Simulation summary

Crystal & Symmetry & System & Functional & Remark & Result \\
\hline
HN(CH$_{3}$)$_{2}$* → N(CH$_{3}$)$_{2}$* + H*, Al/Cu-terminated η2-CuAl(001), axes b < c < a & - & - & optB88-vdW//rev-vdW-DF2 & the same calculation in rev-vdW-DF2 missed its lab check & activation energy from the adsorbed reactant 0.92 eV; apparent activation energy relative to the gas-phase reactant -0.54 eV \\
amorphous In-Zn oxide (In:Zn = 1:5) & - & O atom (of a hydroxyl; neighbours Zn at 1.96 Å (which has 3 O), Zn at 2.02 Å (4 O), Zn at 2.04 Å (4 O); H at 1.026 Å; 1.03 Å from the defect) at an O vacancy holding two H (charge +2; as one H on metal and a hydroxyl; the missing O was bonded to 4 Zn; nearest metals Zn at 1.7 Å, Zn at 2.0 Å, Zn at 2.2 Å, Zn at 2.6 Å and In at 3.1 Å) & HSE06 ΔSCF on r2SCAN geometries & a learned potential made the glass; includes a lasting rearrangement of the glass; without the cell's charged background, about 0.2 eV higher per unit of positive charge & O 1s core-level binding energy shift relative to the O average in the defect-free film 1.18 eV \\
m-ZrO$_{2}$ & - & Zr-site Mo, charge -1, spin 3/2, about C1 symmetry, nucleus: O with 2 Zr at 2.04 to 2.12 Å and 1 Mo at 2.12 Å, 2.12 Å from the atom with the most spin & PBEsol on HSE06 geometries & - & ¹⁷O Fermi contact term 2.50 MHz; ¹⁷O dipolar hyperfine coupling T (A∥ = a$_{iso}$ + 2T) 1.23 MHz; C$_{Q}$(¹⁷O) -2.05 MHz; spin density integrated over the atom's Voronoi cell 0.074 electrons \\
Pd_4 on clean rutile TiO$_{2}$(110) & - & lowest form found, unreacted with the surface & r2SCAN+rVV10 & this method missed its lab check; this method wrongly makes the bulk metal magnetic; depends on the slab's thickness & excess energy per atom relative to the bulk metal 1.58 eV \\
MgO & Fm-3m & Ti on Mg's site, net spin 0 μB at charge +2 and 1 μB at charge +1 & r2SCAN meta-GGA & such values missed their lab check & relaxation energy in charge state +2, from the equilibrium geometry of charge state +1 1.20 eV; Huang–Rhys factor on the q = +2 potential energy surface, starting from the q = +1 structure 15; effective mode energy in charge state +2, one-dimensional +2/+1 configuration coordinate 76 meV; relaxation energy in charge state +1, from the equilibrium geometry of charge state +2 1.23 eV; Huang–Rhys factor on the q = +1 potential energy surface, starting from the q = +2 structure 16; effective mode energy in charge state +1, one-dimensional +2/+1 configuration coordinate 74 meV \\
Rh(111) (clean) & - & band of the up-and-down vibration of H bonded to three Rh (one mode per cell) at the reacting site before the step C5H5* + H* → CpH (earlier: CpH dissociates at a bond to H), 1.0 nm² cell & r2SCAN+rVV10 & not checked against measurements & IR intensity per cell from the dynamic dipole normal to the surface 0.4 km/mol \\
amorphous InGaZnO4 with 6.9 OH per nm² & - & O atom (in Br2HOSn; bonded to H and Sn, and to Ga of the surface) of the adsorbed product of the step O-SnBr3* + H2O → O-SnBr2(OH)* + HBr (earlier: SnBr4 binds at O-H and loses Br as HBr), coverage 0.86 per nm² & PBEsol ΔSCF on r2SCAN+rVV10 geometries & not checked against measurements; one small patch, and a learned potential made the glass; the surface is metastable, as it has a lower form; the product may have lower forms & O 1s chemical shift referenced to the oxygen atom bonded to 2 H in the free H$_{2}$O molecule -2.98 eV \\
cleavage of the Si–As bond between SiH$_{2}$(OH) and AsH$_{2}$ by NH$_{2}$O⁻ (aq), cluster model of arsenic-doped Si & - & 3 further explicit waters, etchant at 1 mol/L, associative path & ωB97M-V/SMD//B3LYP-D4 & this method missed its lab check & electronic energy ΔE of the prereaction complex referenced to the free reactants -78.5 kJ mol⁻¹; electronic energy ΔE of the first TS (formation of the silicon-oxygen bond) with the isolated reactants as zero -47.8 kJ mol⁻¹; electronic energy change from the separated reactants to the first intermediate (adduct) -74.6 kJ mol⁻¹; E$_{el}$(TS2, Si–As cleavage) − E$_{el}$(separated reactants) -73.4 kJ mol⁻¹; relative electronic energy of the second intermediate (bond cleaved, new group at the center, separated reactants set to zero) -88.9 kJ mol⁻¹; ΔE(TS3, H transfer) relative to isolated reactants -64.2 kJ mol⁻¹ \\
a-Ru$_{45}$W$_{30}$N$_{25}$ & - & melt-quenched & r2SCAN on PBEsol geometries & a learned potential made the glass & Ru share of the Fermi-level PDOS (approx.) 67 %; W share of the Fermi-level PDOS (approx.) 28 %; N share of the Fermi-level PDOS (approx.) 4 % \\
3-atom Pd cluster on α-cristobalite SiO$_{2}$(101) at 4.9 F nm⁻² & - & lowest form found, unreacted with the surface & DFT (PBEsol) & the same calculation in r2SCAN+rVV10 missed its lab check; an atom lies within the surface; a cluster changed between flat and heaped in this method; the flat form isn't level & binding energy per atom relative to isolated adatoms (positive = bound) 0.75 eV; detachment energy of one atom to an isolated adatom 1.57 eV \\
amorphous 3:1:1 indium-gallium-zinc oxide & - & Zn atom (bonded to 4 O at 1.88 to 2.02 Å), defect-free, quenched sample 6 & r2SCAN with semicore states & such values missed their lab check; a learned potential made the glass & C_Q (e²qQ/h) of ⁶⁷Zn 22.6 MHz \\
beta-Ga2O3 & C2/m & Pb on Ga's site, on the Ga site with 6 O neighbours at a mean 2.00 Å, net spin 0 μB at charge +1 and 1 μB at charge 0 & DD-r2SCAN & one charge is never the lowest (negative U); such values missed their lab check & relaxation energy in charge state +1, from the equilibrium geometry of charge state 0 1.36 eV; Huang–Rhys factor on the q = +1 potential energy surface, starting from the q = 0 structure 30; effective mode energy in charge state +1, one-dimensional +1/0 configuration coordinate 41 meV; effective mode energy in charge state 0, one-dimensional +1/0 configuration coordinate 36 meV \\
amorphous In-Zn-O with In:Zn = 2:1 & - & O atom (neighbours Zn at 1.97 Å (which has 4 O), In at 2.11 Å (4 O), In at 2.17 Å (6 O); 2.33 Å from the defect) at an O vacancy (charge +2; the missing O was bonded to 3 In and 1 Zn; nearest metals In at 2.1 Å, In at 2.2 Å, Zn at 2.3 Å, In at 2.7 Å and Zn at 3.2 Å), 1 eV broadening, energy scale calibrated to ZnO's measured peak & LAK with a full core hole on r2SCAN geometries & such values missed their lab check; a learned potential made the glass; includes a lasting rearrangement of the glass & O K-edge onset energy (σ = 0.25 Mb) 530.91 eV; centre of gravity of the oxygen K-edge X-ray absorption spectrum over 528–548 eV 537.92 eV; O K-edge XAS peak position (1st of 5 peaks) 532.7 eV; energy position of oxygen K-edge XANES peak 2 of 5 536.1 eV; hν at O K-edge XAS peak 3 of 5 537.6 eV; 4th peak energy in O K-XANES (of 5 peaks) 540.1 eV \\
argutite (GeO$_{2}$) & - & Ge-site As complexed with O-site F, charge +1, spin 1/2, about Cs symmetry, nucleus: O with 3 Ge at 1.87 to 1.91 Å, 4.33 Å from the atom with the most spin, mean of 2 alike & HSE06 hybrid DFT & this charge is never the stable one & ¹⁷O Fermi contact term -14.2 MHz; ¹⁷O dipolar hyperfine coupling T (A∥ = a$_{iso}$ + 2T) -1.77 MHz; C$_{Q}$(¹⁷O) 8.09 MHz; EFG asymmetry parameter η 0.06; spin density integrated over the atom's Voronoi cell 0.011 electrons; local s-channel spin population (PAW-sphere projection) 0.002 electrons \\
isolated Pd adatom at the A step of stepped Cu(111) (square microfacet) & - & - & transition-state theory on RPBE with r2SCAN+rVV10's prefactor & the same calculation in r2SCAN+rVV10 missed its lab check on barriers & jump rate per path over the step edge to the lower terrace at 25 °C 7.3 s⁻¹; jump rate per path over the step edge to the lower terrace at 100 °C 1400 s⁻¹; jump rate per path over the step edge to the lower terrace at 250 °C 590000 s⁻¹; jump rate per path over the step edge to the lower terrace at 400 °C 1.6e+07 s⁻¹ \\
InP & #216 & periodically ordered alloy containing 1 N_P per 8 P lattice sites, neutral In8P7N cell of symmetry F-43m, in shear on (111) along [11-2], other stresses relaxed & RPBE & not checked against measurements; earlier instabilities weren't tested & theoretical shear strength at the first true-stress peak 4.03 GPa; engineering shear strain at peak shear stress 31.5 %; change in ideal shear strength relative to the pure host -8.6 % \\